Simulation summary

amorphous InGaZnO4 of low density (4.75 g/cm³), O atom (bonded to 2 In and 1 Ga; 3.99 Å from the defect) at an O vacancy holding one H (charge +1; as H on metal; the missing O was bonded to 1 Ga and 2 Zn; nearest metals Ga at 1.8 Å, Zn at 2.1 Å, Zn at 2.8 Å, In at 3.1 Å and Ga at 3.7 Å) | LAK on r2SCAN geometries (remark: such values missed their lab check; a learned potential made the glass) | C_Q (e²qQ/h) of ¹⁷O: 3.87 MHz